First-principles data

At the DFT-r2SCAN level, a Ga atom (bonded to 5 O; 3.76 Å from the defect) at an O vacancy with one H 2.9 Å away (charge -1; as H on metal; the missing O was bonded to 4 Ga; the metals nearest to the vacant site are Ga at 1.4 Å, Ga at 1.5 Å, Ga at 2.4 Å, Ga at 3.5 Å and Ga at 3.8 Å) in amorphous In-Ga-O with In:Ga = 1:5 (remark: such values missed their lab check; a learned potential made the glass; metals trap two of the electrons, and in HSE06 such forms are almost never as stable as charge +1) shows a ⁷¹Ga C_Q of -25.1 MHz and an EFG tensor asymmetry of 0.53. According to DFT-r2SCAN, a Ga atom (with a share of the trapped electrons; neighbours O at 1.91, 1.94 and 1.95 Å; nearest metal In at 2.72 Å; 3.99 Å from the defect) at an O vacancy holding one H (charge -1; as H on metal; the missing O was bonded to 2 In and 1 Ga; nearest metals Ga at 1.9 Å, In at 2.1 Å, In at 2.3 Å, In at 3.2 Å and Ga at 3.3 Å) in amorphous In-Ga-O with In:Ga = 2:1 (remark: such values missed their lab check; a learned potential made the glass; metals trap two of the electrons, and in HSE06 such forms are almost never as stable as charge +1) has a ⁷¹Ga C_Q of -19.3 MHz and an EFG tensor asymmetry of 0.83. At the HSE06 on r2SCAN geometries level, a Ga atom (bonded to 4 O; 3.59 Å from the defect) at an O vacancy (charge 0; the missing O was bonded to 2 In and 1 Ga; nearest metals Ga at 1.6 Å, In at 1.7 Å, In at 2.7 Å, In at 2.9 Å and Ga at 3.4 Å) in amorphous In-Ga-O with In:Ga = 1:2 (remark: such values missed their lab check; a learned potential made the glass) shows a ⁷¹Ga C_Q of -7.1 MHz. According to LAK on r2SCAN geometries, a Ga atom (bonded to 4 O; 3.61 Å from the defect) at an O vacancy holding one H (charge +1; as H on metal; the missing O was bonded to 1 In and 2 Ga; nearest metals Ga at 1.8 Å, Ga at 2.2 Å, In at 3.3 Å, In at 3.4 Å and Ga at 3.5 Å) in amorphous In-Ga-Zn oxide (In:Ga:Zn = 1:2:1) (remark: such values missed their lab check; a learned potential made the glass) has a ⁷¹Ga C_Q of 16.3 MHz. According to LAK on r2SCAN geometries, a Ga atom (neighbours O at 1.80, 1.82 and 1.83 Å; H at 1.58 Å; nearest metal Ga at 3.06 Å; 1.58 Å from the defect) at an O vacancy with one H 4.0 Å away (charge +1; as H on metal; the missing O was bonded to 3 Ga; the metals nearest to the vacant site are Ga at 1.7 Å, Ga at 2.1 Å, Ga at 2.4 Å, Ga at 3.0 Å and Ga at 3.4 Å) in amorphous Ga-Zn-O with Ga:Zn = 5:1 (remark: such values missed their lab check; a learned potential made the glass; includes a lasting rearrangement of the glass) has a ⁷¹Ga C_Q of 11.8 MHz and an EFG tensor asymmetry of 0.50. At the HSE06 on r2SCAN geometries level, a Ga atom (bonded to 4 O; 3.95 Å from the defect) at an O vacancy with one H 2.6 Å away (charge -1; as H on metal; the missing O was bonded to 2 In and 2 Zn; the metals nearest to the vacant site are Zn at 1.6 Å, In at 1.9 Å, In at 2.1 Å, Zn at 2.5 Å and Zn at 3.5 Å) in amorphous In-Ga-Zn oxide (In:Ga:Zn = 2:1:1) (remark: such values missed their lab check; a learned potential made the glass; metals trap two of the electrons, and in HSE06 such forms are almost never as stable as charge +1) shows a ⁷¹Ga C_Q of 18.1 MHz. At the DFT-r2SCAN level, a Ga atom (bonded to 4 O; 3.05 Å from the defect) at an O vacancy with one H 3.6 Å away (charge -1; as H on metal; the missing O was bonded to 1 Ga and 3 Zn; the metals nearest to the vacant site are Zn at 1.2 Å, Ga at 1.6 Å, Zn at 2.4 Å, Ga at 3.0 Å and Ga at 3.5 Å) in amorphous In-Ga-Zn-O (In:Ga:Zn = 1:3:2) (remark: such values missed their lab check; a learned potential made the glass; metals trap two of the electrons, and in HSE06 such forms are almost never as stable as charge +1) shows a ⁷¹Ga C_Q of -18.3 MHz and an EFG tensor asymmetry of 0.54. According to DFT-r2SCAN, a Ga atom (bonded to 4 O; 3.83 Å from the defect) at an O vacancy with one H 2.2 Å away (charge -1; as H on metal; the missing O was bonded to 2 Ga and 2 Zn; the metals nearest to the vacant site are Ga at 1.4 Å, Ga at 1.6 Å, Zn at 2.1 Å, Zn at 2.6 Å and Zn at 2.7 Å) in amorphous Ga-Zn-O with Ga:Zn = 1:1 (remark: such values missed their lab check; a learned potential made the glass; metals trap two of the electrons) has a ⁷¹Ga C_Q of 23.7 MHz and an EFG tensor asymmetry of 0.78. According to HSE06 on r2SCAN geometries, a Ga atom (bonded to 5 O; 3.97 Å from the defect) at interstitial H (charge -1; as a hydroxyl; nearest metals Zn at 2.4 Å, Ga at 2.5 Å, In at 2.6 Å, Zn at 2.7 Å and Zn at 2.7 Å) in amorphous In-Ga-Zn-O (In:Ga:Zn = 1:4:1) (remark: such values missed their lab check; a learned potential made the glass; it may ionize in a larger cell; metals trap two of the electrons, and in HSE06 such forms are almost never as stable as charge +1) has a ⁷¹Ga C_Q of -7.6 MHz. At the DFT-r2SCAN level, a Ga atom (bonded to 4 O; to 5 O without the defect; 3.67 Å from the defect) at an O vacancy (charge 0; the missing O was bonded to 4 Ga; nearest metals Ga at 2.0 Å, Ga at 2.1 Å, Ga at 2.3 Å, Ga at 2.3 Å and Ga at 3.1 Å) in Ga2O3 with an amorphous structure (remark: such values missed their lab check; a learned potential made the glass) shows a ⁷¹Ga C_Q of 16.6 MHz and an EFG tensor asymmetry of 0.07. According to DFT-r2SCAN, a Ga atom (bonded to 4 O; 1.78 Å from the defect) at an O vacancy (charge +2; the missing O was bonded to 1 In and 2 Ga; nearest metals Ga at 1.8 Å, Ga at 2.3 Å, In at 2.5 Å, In at 3.1 Å and In at 3.4 Å) in amorphous In-Ga-O with In:Ga = 1:1 (remark: such values missed their lab check; a learned potential made the glass) has a ⁷¹Ga C_Q of 9.4 MHz and an EFG tensor asymmetry of 0.88. At the HSE06 on r2SCAN geometries level, a Ga atom (bonded to 4 O; 3.51 Å from the defect) at interstitial H (charge -1; as H on metal; nearest metals Zn at 1.6 Å, Zn at 1.7 Å, Ga at 3.3 Å, Zn at 3.4 Å and Zn at 3.5 Å) in amorphous Ga-Zn oxide (Ga:Zn = 1:5) (remark: such values missed their lab check; a learned potential made the glass; usually not the lowest form at this charge; includes a lasting rearrangement of the glass) shows a ⁷¹Ga C_Q of 14.6 MHz. At the HSE06 on r2SCAN geometries level, a Ga atom (bonded to 4 O; 3.25 Å from the defect) at an O vacancy with two H 3.4 and 5.8 Å away (charge +2; as one H on metal and a hydroxyl; the missing O was bonded to 2 Ga and 1 Zn; the metals nearest to the vacant site are Ga at 1.7 Å, Ga at 2.0 Å, Zn at 2.2 Å, Ga at 3.3 Å and Zn at 3.4 Å) in amorphous Ga-Zn oxide (Ga:Zn = 2:1) (remark: such values missed their lab check; a learned potential made the glass; includes a lasting rearrangement of the glass) shows a ⁷¹Ga C_Q of 4.8 MHz. At the HSE06 on r2SCAN geometries level, a Ga atom (bonded to 4 O; 2.92 Å from the defect) at an O vacancy holding two H (charge 0; as two H on metals; the missing O was bonded to 2 In, 1 Ga and 1 Zn; nearest metals In at 2.0 Å, In at 2.2 Å, Ga at 2.3 Å, Zn at 2.8 Å and Ga at 3.3 Å) in amorphous In-Ga-Zn-O (In:Ga:Zn = 3:1:2) (remark: such values missed their lab check; a learned potential made the glass; includes a lasting rearrangement of the glass) shows a ⁷¹Ga C_Q of -19.7 MHz. According to HSE06 on r2SCAN geometries, a Ga atom (with a share of the trapped electrons; neighbours O at 1.85, 1.90 and 1.92 Å; nearest metal Ga at 3.06 Å; 1.7 Å from the defect) at an O vacancy (charge 0; the missing O was bonded to 2 In and 2 Ga; nearest metals Ga at 1.7 Å, In at 2.3 Å, Ga at 2.4 Å, In at 2.5 Å and Ga at 3.5 Å) in amorphous In-Ga-O with In:Ga = 3:1 (remark: such values missed their lab check; a learned potential made the glass; the structure isn't a minimum in HSE06; it may ionize in a larger cell) has a ⁷¹Ga C_Q of 11.1 MHz and an EFG tensor asymmetry of 0.30. At the LAK on r2SCAN geometries level, a Ga atom (bonded to 4 O; 2.78 Å from the defect) at an O vacancy holding two H (charge +2; as one H on metal and a hydroxyl; the missing O was bonded to 2 In and 2 Zn; nearest metals In at 1.9 Å, Zn at 2.1 Å, Zn at 2.2 Å, Ga at 3.1 Å and In at 3.2 Å) in amorphous In-Ga-Zn-O (In:Ga:Zn = 1:1:4) (remark: such values missed their lab check; a learned potential made the glass) shows a ⁷¹Ga C_Q of -27.6 MHz.